Calculated properties

Task: estimate the PBEsol result for a two-dimensional structure of ZrHf$_2$S$_6$.
Answer: mean distance to the nearest neighbour 2.533 Å, height between the outermost atoms 2.903 Å, lattice constant a 3.609 Å, lattice constant b 18.75 Å and mean distance from the Hf site to its 6 nearest neighbours 2.533 Å

Task: estimate the WC result for Sc$_2$PtCdZn$_2$ (Amm2, orthorhombic) (under +3.6% shear between [100] and [010]).
Answer: density of states within about 0.4 eV of the Fermi level 0.736 states/eV per atom

Task: estimate the GLLB-SC result for trigonal SSeTeZn3 (P3m1, trigonal).
Answer: hole mass (harmonic mean over directions) 0.262 m_e

Q: What does MACE-MPA-0 (machine-learned potential) give for Hf$_3$TiO$_8$ (P$\bar{4}$3m, cubic)?
A: The energy of formation is -3.56 eV per atom.

Task: estimate the PBEsol+D3(BJ) result for Cu$_6$GaGe (Pmm2, orthorhombic) (remark: doubtful: it includes the strain energy of another functional's geometry).
Answer: energy of formation -0.10 eV per atom

Task: estimate the PBE result for SrCo2O3 (Cmmm) (no spin).
Answer: lattice constant a 3.692 Å, lattice constant b 11.63 Å, lattice constant c 3.699 Å, density 5.301 g/cm³ and mean distance to the nearest neighbour 1.986 Å

Task: estimate the PBE+D3(BJ) result for Zn$_5$SSe$_4$ (R3m, rhombohedral) (biaxial ε$_∥$ = +0.5%, (0001) plane).
Answer: mean electron mass 0.12 electron masses

Task: estimate the MACE-MPA-0 (machine-learned potential) result for In$_4$PAs$_3$ (R3m, rhombohedral) (+1.2% [11$\bar{2}$0] uniaxial strain).
Answer: energy relative to the unstrained cell 0.785 meV/atom and uniaxial stress, positive in tension 0.723 GPa

Task: estimate the PBEsol result for Zn$_4$ZrSb$_2$As$_2$ (P4/mmm, tetragonal) (biaxial ε$_∥$ = +1.5%, (001) plane).
Answer: calculated band gap 0.00 eV

Q: What does WC give for tetragonal Ni2AsBr (P-4m2) (+1.2% uniaxial strain along [100])?
A: The volume is 17.9 Å³ per atom.

In the lab, CdSnO3 (perovskite type, Pnma) shows a density of 7.615 g/cm³ (X-ray cell volume).
Q: What does PBE give for CdSnO3 (R32)?
A: The lattice constant a is 5.652 Å, the lattice constant c is 14.63 Å, the density is 6.871 g/cm³ and the mean distance to the nearest neighbour is 2.139 Å.

Q: What does Stillinger-Weber (force field) give for Hg$_6$SeS$_2$Te$_3$ (P31m, trigonal) (biaxial ε$_∥$ = -1.5%, (10$\bar{1}$0) plane)?
A: The volume is 29.2 Å³ per atom.

Task: estimate the rev-vdW-DF2 result for TaMoSe$_2$Te$_2$ (P3m1, trigonal) (biaxial ε$_∥$ = +2.4%, (0001) plane).
Answer: strain normal to the (0001) plane -1.086 %

Q: What does PBEsol give for chalcopyrite cadmium silicon arsenide?
A: The volume is 23.8 Å³ per atom.

Experiment gives PdS (P42/m) a formation enthalpy of -75 kJ/mol.
Q: What does LDA give for palladium sulfide (P6$_3$/mmc, hexagonal) (remark: doubtful: it includes the strain energy of another functional's geometry)?
A: The energy of formation is -0.31 eV per atom.

Task: estimate the r²SCAN result for WTiO4 (Cmmm) (+3.6% shear strain between [100] and [001]).
Answer: density of states within about 0.2 eV of the Fermi level 0.609 states/eV per atom